Calculated properties

HISS gives Ti2Fe2Ir2SnAl (P-4m2) (-3% uniaxial strain along [110]) (remark: doubtful: the cells may be in different spin or electronic states, so their differences needn't come from the stated change) a maximum local spin moment of 0.930 μB, an E_strain of 9.310 meV per atom and a uniaxial stress σ (positive in tension) of -10.97 GPa.
PET-OMat-S (machine-learned potential) gives Cd2HgBeTe4 (Cm) a formation energy from the elements of -0.32 eV per atom.